DFT results

We ran PET-OMAD-S (machine-learned potential) on Cd3ZnTe4 [C2/m, #12] and found that its lowest optical phonon at the zone centre (negative if imaginary) is 10.33 cm⁻¹. We ran PET-OMat-S (machine-learned potential) on CaLiGe [P63/mmc] and found that its lowest optical phonon at the zone centre (negative if imaginary) is 17.45 cm⁻¹. When WPdNi6 [P4/mmm, #123] is calculated with EAM (force field), the lowest optical phonon at the zone centre (negative if imaginary) is 115.0 cm⁻¹. We ran SevenNet-l3i5 (machine-learned potential) on Na2Zn2SbAs [P-4m2, #115] and found that its lowest optical phonon at the zone centre (negative if imaginary) is 42.82 cm⁻¹. We ran MACE-MPA-0 (machine-learned potential) on Sr2Ag2PtO2Se2 [I4/mmm, #139] (remark: doubtful: it relaxed to a cell whose proportions differ from the given one's by over 8%) and found that its lowest optical phonon at the zone centre (negative if imaginary) is -191.0 cm⁻¹. We ran DFT-PBEsol on PtRhNiAl3 [P4mm, #99] and found that its lowest optical phonon at the zone centre (negative if imaginary) is 81.23 cm⁻¹. When C14H16Cu2N8S4 [P-1, #2] (at 0.5 GPa) is calculated with CHGNet 0.3.0+D3(BJ) (machine-learned potential), the lowest optical phonon at the zone centre (negative if imaginary) is 48.74 cm⁻¹. We ran DFT-PBEsol on CuBiTe [C2/c, #15] and found that its lowest optical phonon at the zone centre (negative if imaginary) is 22.17 cm⁻¹. We ran PET-OMat-S (machine-learned potential) on Sc5Ni [C2/m, #12] and found that its lowest optical phonon at the zone centre (negative if imaginary) is 91.33 cm⁻¹. We ran vdW-DF2 on ZnPb2S2Se [C2, #5] and found that its lowest optical phonon at the zone centre (negative if imaginary) is 39.63 cm⁻¹. We ran rVV10 on C17Fe5PtO16 [P-1] and found that its lowest optical phonon at the zone centre (negative if imaginary) is 19.75 cm⁻¹. We ran PET-MAD-S 1.6 (machine-learned potential) on Sr2CN2F2 [P-3m1, #164] and found that its lowest optical phonon at the zone centre (negative if imaginary) is 71.00 cm⁻¹. We ran rVV10 on C5H4N2O2 [P21/m] (at 2 GPa) and found that its lowest optical phonon at the zone centre (negative if imaginary) is 54.17 cm⁻¹. We ran MACE-MPA-0 (machine-learned potential) on IrNiCu3Al5 [P4mm, #99] and found that its lowest optical phonon at the zone centre (negative if imaginary) is 64.98 cm⁻¹. When Ti3AlN2 MAX phase is calculated with DFT-PBEsol, the lowest optical phonon at the zone centre (negative if imaginary) is 83.91 cm⁻¹. We ran PET-OMat-S (machine-learned potential) on In5AlN4Sb2 [Pmm2, #25] and found that its lowest optical phonon at the zone centre (negative if imaginary) is -165.3 cm⁻¹. When PdIn5 [P4/mmm, #123] is calculated with DFT-PBEsol, the lowest optical phonon at the zone centre (negative if imaginary) is 56.21 cm⁻¹. When UPdSn [P6/mmm, #191] is calculated with PET-OMat-S (machine-learned potential), the lowest optical phonon at the zone centre (negative if imaginary) is 48.96 cm⁻¹. We ran DFT (LDA) on InBr (indium(I) bromide) [Cmcm, #63] (under biaxial strain of -3% in the (010) plane) and found that its lowest optical phonon at the zone centre (negative if imaginary) is 27.67 cm⁻¹. We ran PET-OMat-S (machine-learned potential) on Cs2MgZnP2 [P-4m2, #115] and found that its lowest optical phonon at the zone centre (negative if imaginary) is 53.71 cm⁻¹. We ran MACE-MPA-0 (machine-learned potential) on Co3Pt5 [P4/mmm] and found that its lowest optical phonon at the zone centre (negative if imaginary) is 51.71 cm⁻¹. When XeC2O4F2 [C2/m] (-4.5% biaxial strain in the (100) plane, other dimensions held) is calculated with rVV10, the lowest optical phonon at the zone centre (negative if imaginary) is 60.68 cm⁻¹. We ran DFT-PBEsol on ZrRu2N [P4/nmm, #129] and found that its lowest optical phonon at the zone centre (negative if imaginary) is 86.15 cm⁻¹. We ran DFT-PBEsol on RhCo6Pt [P-6m2, #187] and found that its lowest optical phonon at the zone centre (negative if imaginary) is 101.6 cm⁻¹. When KCoGaF6 [P312, #149] is calculated with PET-OMat-S (machine-learned potential), the lowest optical phonon at the zone centre (negative if imaginary) is 100.6 cm⁻¹. When C15H7Cl2N4O2 [P21/c] is calculated with rVV10, the lowest optical phonon at the zone centre (negative if imaginary) is 25.97 cm⁻¹. We ran PET-OMat-S (machine-learned potential) on Ta9Cu [Cmmm] and found that its lowest optical phonon at the zone centre (negative if imaginary) is 20.02 cm⁻¹. We ran PET-OMat-S (machine-learned potential) on ScRhGeAl4 [P4/mmm] and found that its lowest optical phonon at the zone centre (negative if imaginary) is 120.0 cm⁻¹. When C3S8 [P-1, #2] (at 6 GPa) is calculated with rVV10, the lowest optical phonon at the zone centre (negative if imaginary) is 61.44 cm⁻¹. When Hg2Zn2STe3 [R3m, #160] is calculated with PET-OMAD-S (machine-learned potential), the lowest optical phonon at the zone centre (negative if imaginary) is 17.98 cm⁻¹. We ran GFN1-xTB (tight binding) on Ag8Si [I4/mmm, #139] and found that its lowest optical phonon at the zone centre (negative if imaginary) is 63.69 cm⁻¹. When Fe3Sn [Pm-3n] is calculated with PET-OMat-S (machine-learned potential), the lowest optical phonon at the zone centre (negative if imaginary) is 50.10 cm⁻¹.